Calculated properties

r2SCAN predicts that Ca$_2$NiPd$_3$As$_4$ (calcium nickel palladium arsenide) (P$\bar{4}$m2, No. 115) has a Ca 3d partial density of states at the Fermi level per eV per Ca atom of 0.27, a Ni 3d partial density of states at the Fermi level per eV per Ni atom of 0.95, a Pd 4d partial density of states at the Fermi level per eV per Pd atom of 0.28, an As 4s partial density of states at the Fermi level per eV per As atom of 0.046 and an As 4p partial density of states at the Fermi level per eV per As atom of 0.42.
r2SCAN gives BaPd$_{12}$Si$_6$ (barium palladium silicide) (R$\bar{3}$m, No. 166) a density of states at the Fermi level of 0.46 per eV per atom.
r2SCAN+rVV10 shifted to the HSE06 gap gives RbAgI$_2$ (rubidium silver iodide) (Cmcm, No. 63) a photon energy hν at the 1 per micron onset of direct absorption of 3.18 eV, a theoretical offset of the absorption onset above the band gap of 0.09 eV, a photon energy hν at the 10 per micron onset of direct absorption of 3.91 eV, a direct contribution to the absorption coefficient at 589 nm of 0.00 per μm and a η$_{max}$ of an ideal 0.5 μm thick solar cell (direct transitions only) of 2.9 %.
r2SCAN gives NbVCrRu intermetallic (P4mm, No. 99) a mean Bader basin volume V$_{Bader}$ of Nb of 14.0 Å3, a mean Bader basin volume V$_{Bader}$ of V of 10.6 Å3, a mean Bader basin volume V$_{Bader}$ of Cr of 13.3 Å3 and a mean Bader basin volume V$_{Bader}$ of Ru of 18.3 Å3.
r2SCAN+rVV10 predicts that KEu$_2$Cd$_2$Sb$_3$ (potassium europium cadmium antimonide) (Pnma, No. 62) has a magnitude of m$_s$(Eu) with SOC of 6.85 μ_B and a total spin magnetic moment with spin-orbit coupling of 13.93 μB per formula unit.
r2SCAN gives Ti$_2$Ni$_9$Pt intermetallic (P4/mmm, No. 123) an imaginary dielectric function ε$_2$ (interband only) at 3 eV of 19 and an imaginary dielectric function ε$_2$ (interband only) at 5 eV of 7.2.
r2SCAN gives YPd$_2$Si (yttrium palladium silicide) (Pnma, No. 62) a resistivity–mean free path product along the worst axis of 48.7 ×10⁻¹⁶ Ω m².
r2SCAN predicts that TiV$_3$Al$_2$ intermetallic (P4/nmm, No. 129) has a d$_{NN}$(V–V) of 2.61 Å, a shortest Ti–V bond length of 2.64 Å, a shortest V–Al bond length of 2.70 Å and a shortest Ti–Al bond length of 2.73 Å.
r2SCAN+U shifted to the HSE06 gap gives NiPdF6 (Fm-3m) a long-wavelength refractive index of 1.80, an ε$_∞$ of 3.24, a real part of the complex refractive index at 589 nm of 1.89, an Abbe coefficient of 12, a photon energy hν at the 1 per micron onset of direct absorption of 3.19 eV and a theoretical offset of the absorption onset above the band gap of 0.28 eV.
r2SCAN gives Pt$_3$Ag intermetallic (Cmmm, No. 65) a mean imaginary part of the interband dielectric function from 800 to 2500 nm of 45.
r2SCAN+rVV10 predicts that Sr4Rh (Cmce) has a R(450 nm) of 47 %, a R(550 nm) of 51 %, a R(633 nm) of 55 % and a R(650 nm) of 56 %.
r2SCAN predicts that LaZn$_2$As$_2$ (lanthanum zinc arsenide) (P$\bar{3}$m1, No. 164) (remark: metallic, and in good metals electrons carry most of the heat) has an electronic thermal conductivity from the Wiedemann–Franz law at room temperature of 12 W m-1 K-1, a K/G of 2.29, a speed of longitudinal sound waves of 4.30 km s⁻¹, a transverse sound velocity of 2.26 km s⁻¹, an average elastic wave velocity v$_m$ of 2.53 km s⁻¹, a θ$_D$ of 268 K and a minimum phonon thermal conductivity of 0.62 W m-1 K-1.